{"formula": "rhombohedral ZnRh4Zr2Sc", "sg": "R-3m, #166", "xc": "PET-MAD-S 1.6 (machine-learned potential)", "lowest optical phonon at the zone centre (negative if imaginary) [cm⁻¹]": 71.98}
{"formula": "rhombohedral AlAg6", "sg": "R-3, #148", "xc": "r2SCAN+SOC", "density of states within about 0.2 eV of the Fermi level [states/eV per atom]": 0.292}
{"formula": "trigonal In3Rh2", "sg": "P-3m1, #164", "case": "(0001) face, film thickness 5.5 Å", "xc": "HSEsol", "work function [eV]": 4.46}
{"formula": "tetragonal Mo2Ta5", "sg": "I4/mmm, #139", "case": "(100) face, film thickness 6.4 Å", "xc": "HSE06", "remark": "doubtful: it includes the strain energy of another functional's geometry", "surface energy [J/m²]": 3.19}